Computed values

MoWO6 (Cmm2)
functional: r2SCAN+rVV10
remark: doubtful
electron band mass: 0.44 m_e

Ca2AsP7 (P1)
functional: r2SCAN meta-GGA
lowest Γ-point phonon frequency excluding acoustic modes (imaginary reported as negative): 77.42 cm⁻¹

YNiB₂ (Amm2), pressurized to 2 GPa
functional: r2SCAN+rVV10+SOC
DOS near E_F (about ±0.2 eV): 0.578 states/eV per atom
Fermi-surface average of v_F: 2.824 10⁵ m/s

ZrNi2Cu (I4/mmm)
functional: r2SCAN meta-GGA
formation energy: -0.30 eV per atom

TiRuNiAl (F4̄3m)
functional: OFR2
average volume per atom: 13.1 Å3/atom

L10 AuCu (P4/mmm)
functional: PET-OMat-S (machine-learned potential)
lowest Γ-point phonon frequency excluding acoustic modes (imaginary reported as negative): 147.0 cm⁻¹

Mo₂PdSi₃ (Amm2)
functional: MS1
average volume per atom: 14.0 Å3/atom

WTi₄ (C2/m)
functional: EAM (force field)
remark: without LO-TO splitting
highest-frequency Γ mode without LO–TO splitting: 297 cm⁻¹

CuHg₂InTe₄ (Cm)
functional: N12
lowest Γ-point phonon frequency excluding acoustic modes (imaginary reported as negative): 22.82 cm⁻¹

GeP2 (Pa-3)
functional: GGA-PBEsol
remark: without LO-TO splitting
highest-frequency Γ mode without LO–TO splitting: 471 cm⁻¹

ZrCr2Mn (F-43m), on the lattice of TiCr2Mn
functional: r2SCAN meta-GGA
remark: doubtful
total magnetic moment per atom: 0.14 μB/atom

Pb₃Sn₃SeS₅ (Cm), (100) in-plane biaxial strain of -1.5%
functional: HSE06 hybrid DFT
computed bandgap: 0.85 eV

WPt₃ (P6₃/mmc)
functional: MACE-MPA-0 (machine-learned potential)
formation energy: -0.23 eV per atom

NaBiTi2O6 (R3), on the lattice of NaBiHf2O6
functional: GGA-PBEsol
remark: without LO-TO splitting
highest-frequency Γ mode without LO–TO splitting: 754 cm⁻¹

Ti₂W (I4/mmm), (001) in-plane biaxial strain of +1.5%
functional: GGA-PBEsol
lowest Γ-point phonon frequency excluding acoustic modes (imaginary reported as negative): 167.0 cm⁻¹

In₄O₅Te (C2/m)
functional: r2SCAN meta-GGA
average volume per atom: 17.3 Å3/atom